First-principles data

* PbSrGe2O6 (P4/mmm): r²SCAN elastic stiffness coefficient c33 315.5 GPa, elastic stiffness coefficient c44 159.6 GPa
* cerium hexaboride (Pm-3m, #221), +1% uniaxial deformation along [111]: PBEsol+D3(BJ) max. atomic spin moment ms 0.528 μ_B, ΔE vs. the undeformed cell 0.561 meV per atom, uniaxial stress (tension positive) 1.886 GPa [lab value: unstrained CeB6 (CaB6 type, Pm-3m): ordered moment = 0.7 μB (for Ce, 1.3 K)]
* cubic perovskite caesium cadmium fluoride: GGA-PBE (remark: without LO-TO splitting) highest optical phonon frequency at Γ 341 cm-1
* Cd2BaP2 (P-3m1, #164), (0001)-plane biaxial strain: +0.8%: GGA-PBE V/N 26.4 Å3/atom
* ScTlK2Br6 (Fm-3m, #225), P = 2 GPa: HSE calculated energy band gap 3.42 eV
* SnSi5Ge6 (Pmm2, #25): revPBE (remark: doubtful: the gap is so narrow that the bands may be inverted) conduction-band effective mass 0.27 m0
* SnTi2Pb3O9 (Pm, #6): GGA-PBE d_min(Pb–first shell) 2.456 angstrom, first-shell Pb bond distance (max.) 2.953 angstrom
* ZrGeSiO6 (P2, #3): PET-OMat-S (machine-learned potential) V/N 18.6 Å3/atom
* ordered Hf0.6Ti0.4Se1.2Te0.8 (P3m1, #156): DFT-LDA (remark: doubtful: it includes the strain energy of another functional's geometry) formation energy per atom -1.07 eV/atom
* TlZnDy (P63/mmc, #194): r2SCAN+D3(BJ)-ATM N(E) within ~0.2 eV of EF 1.296 states/eV per atom, electron spin polarization in an energy window around EF -67.96 %, max. atomic spin moment ms 4.921 μ_B
* ordered Si0.5Ge0.5 (Cm, #8): GGA-PBEsol unit cell dimension a 13.00 angstrom, lattice constant b 3.921 angstrom, cell parameter along the c axis 6.789 angstrom, volumetric mass density 3.927 g/cm³, average nearest-neighbor distance 2.376 angstrom, angle between the a and c axes of the conventional cell 100.0 °
* Mo2VCsO8 (P-3m1, #164), P = 8 GPa: HSE03 max. atomic spin moment ms 1.639 μ_B